{"formula": "MnFe5Se6", "sg": "P-3m1", "case": "+2.4% biaxial strain in the (0001) plane", "xc": "r2SCAN meta-GGA", "density of states within about 0.4 eV of the Fermi energy [states/eV per atom]": 0.775, "degree of spin polarisation around EF [%]": -29.98, "maximum atom-resolved spin moment [Bohr magnetons]": 3.705}